compound, symmetry, theory, Ba 5d contribution to N(E_F) in states per eV per Ba atom, Au 5d contribution to N(E_F) in states per eV per Au atom
Ba5Au2, C2/c, r2SCAN, 1.13, 0.036